[LAK on r2SCAN geometries] ZnO (P63mc) with Mo on 2.08% of the Zn sites (8.8×10²⁰ cm⁻³), periodic array of neutral dopants, at the undoped r2SCAN lattice, no spin-orbit coupling (remark: not checked against measurements): calculated mean energy of the majority-spin Mo d level in the gap (above the valence band edge) = 0.77 eV, calculated bottom of the majority-spin Mo d level in the gap (above the valence band edge) = 0.77 eV, calculated top of the majority-spin Mo d level in the gap (above the valence band edge) = 0.770 eV, filling of the majority-spin Mo d level in the gap = 100 %, share on Mo of the majority-spin Mo d level in the gap = 67 %
[r²SCAN] C2/m β-Ga2O3 with 8.33% Mo-for-Ga substitution (3.2×10²¹ dopants per cm³), neutral dopant in a periodic supercell, site coordinated by 6 O, undoped r2SCAN lattice parameters, without SOC (remark: not checked against measurements): calculated mean energy of the majority-spin Mo d level in the gap (above the valence band edge) = 2.61 eV, calculated bottom of the majority-spin Mo d level in the gap (above the valence band edge) = 2.23 eV, calculated top of the majority-spin Mo d level in the gap (above the valence band edge) = 2.84 eV, filling of the majority-spin Mo d level in the gap = 100 %, share on Mo of the majority-spin Mo d level in the gap = 80 %